First-principles data

copper [Fm-3m], solute Bi on the (100) surface, unreconstructed, with the step along [011], on the vicinal (9 -1 1) surface with terraces 11.4 Å wide, one Bi per 7.6 Å of step, with Bi in place of a top-layer Cu atom in the terrace's middle by DFT (PBEsol) => height relative to the unrelaxed terrace 0.78 Å, shortest Bi-Cu interatomic distance 2.70 Å
cobalt [Fm-3m], solute In on the (111) surface, unreconstructed, with the B step (close-packed, with a triangular microfacet), on the vicinal (332) surface with terraces 11.3 Å wide, one In per 7.3 Å of step, with In in place of a top-layer Co atom in the terrace's middle by DFT (PBEsol) => height relative to the unrelaxed terrace 0.74 Å, shortest In-Co interatomic distance 2.61 Å
Rh [Fm-3m], solute Co on the (111) surface, unreconstructed, with the B step (close-packed, with a triangular microfacet), on the vicinal (332) surface with terraces 12.3 Å wide, one Co per 8.0 Å of step, with Co as an adatom on the terrace, in an hcp hollow by DFT (PBEsol) => height relative to the unrelaxed terrace 1.63 Å, shortest Co-Rh interatomic distance 2.32 Å
tungsten [Im-3m], solute Mn on the (110) surface, unreconstructed, with the step along [1-11], on the vicinal (5 4 -1) surface with terraces 11.6 Å wide, one Mn per 8.2 Å of step, with Mn as an adatom on the terrace by DFT (PBEsol) => height relative to the unrelaxed terrace 1.83 Å, shortest Mn-W interatomic distance 2.47 Å